formula  space group  case  functional  remark  result  expt.
orthorhombic barium platinate  Cmcm, no. 63  keeping the SrPtO3 lattice  DFT (PBEsol)  -  computed minimum direct band gap 0.626 eV  -
cubic Ta6PtAg  Pm-3, no. 200  -  DFT (PBEsol)  -  longitudinal sound velocity vl (polycrystalline) 4.520 km/s; transverse elastic wave velocity in the polycrystal 2.330 km/s; Debye temperature (elastic) 301.4 K  -
Hg4OTe3  P3m1  -  r2SCAN meta-GGA  -  formation enthalpy -0.1 eV per atom  -
trigonal ZnAgCu  P3m1, no. 156  -  SevenNet-l3i5 (machine-learned potential)  -  lowest zone-center optical phonon frequency (negative if imaginary) 65.56 cm⁻¹  -
tetragonal MgLa2Y  P4mm, no. 99  -  SOGGA  -  cell volume per atom 30 Å3/atom  -
hexagonal Ti4InC2S  P-6m2, no. 187  -  r2SCAN meta-GGA  -  electron-phonon resistivity at 300 K 18 micro-ohm cm  -
rhombohedral Y3Lu3WO12  R3, no. 146  -  WC  doubtful: it includes the strain energy of another functional's geometry  formation enthalpy -3.5 eV per atom  -
hexagonal Ba2AgCuP2  P-6m2, no. 187  -  DFT (PBEsol)  -  average DOS within approximately ±0.2 eV of the Fermi level 0.122 states/eV per atom; Voigt–Reuss–Hill shear modulus 34.76 GPa; Hill Young's modulus EH 87.98 GPa; single-crystal elastic constant C11 117.1 GPa; single-crystal elastic constant C12 40.12 GPa; single-crystal elastic constant C13 41.60 GPa  -
tetragonal AuIn2  I4/mcm, no. 140  -  HSE06 hybrid DFT  -  lowest zone-center optical phonon frequency (negative if imaginary) 38.03 cm⁻¹  -
tetragonal Ba2V2Se2OF2  I4/mmm, no. 139  -  r²SCAN+D3(BJ)  not the ground state  cell volume per atom 19 Å3/atom  -
SnS  P63mc  on the lattice of SnSe  HISS  -  computed band gap 1.0 eV  unstrained SnS (Pnma): band gap 1.09 eV
cubic CaCd3F8  Pm-3m, no. 221  -  DFT (PBEsol)  doubtful: two programs disagree under PBEsol  directionally averaged lattice thermal conductivity κL at 300 K 3.451 W m-1 K-1; isotopically pure lattice thermal conductivity κ_pure at 300 K, averaged over x, y and z 3.459 W m-1 K-1  -
tetragonal Ti2VRh  P4/mmm, no. 123  -  PET-OMat-S (machine-learned potential)  -  formation enthalpy -0.4 eV per atom  -
orthorhombic W2RuAg  Cmmm, no. 65  -  SOGGA11  -  formation enthalpy 0.4 eV per atom  -
tetragonal Zr2Si3C4Ge  I-4m2, no. 119  -  r2SCAN meta-GGA  -  cell volume per atom 14 Å3/atom  -
trigonal InB2N3  P3m1, no. 156  -  SCAN0  -  cell volume per atom 9 Å3/atom  -